- Ru3Sb (P63/mmc), (10-10) surface: r²SCAN γ<sub>surf</sub> 1.08 J m⁻²
- orthorhombic B<sub>3</sub>Cr<sub>4</sub>N (#63): r²SCAN atomic volume 8.4 Å³ per atom
- CuInS2 (Pna21), (120) surface: r²SCAN adsorption energy of intact H<sub>2</sub> (r²SCAN) -0.07 eV
- LaCoN2 (P4/nmm), dilute Cu solute: r²SCAN enthalpy of solution of Cu 0.77 eV, solution enthalpy ΔH<sub>sol</sub> of Cu at the solid solubility limit 0.77 eV, change in supercell volume due to one Cu atom 0.0 Å^3, heat of solution at saturation minus that from the element 0.00 eV
- cubic Mn<sub>2</sub>ScW (#225): GGA-PBEsol atomic volume 13.6 Å³ per atom
- MgTi4C2N3 (P63/mmc): r²SCAN atomic volume 10.0 Å³ per atom
- trigonal Al<sub>5</sub>GaO<sub>9</sub> (#158), neutral missing gallium atom (v<sub>Ga</sub>): r²SCAN total magnetic moment difference (cell with one vacancy minus perfect cell) 3 μ_B
- tetragonal AlIn<sub>2</sub>Sb<sub>3</sub> (#119): r2SCAN+rVV10 shear elastic modulus 25 GPa, Young's modulus 65 GPa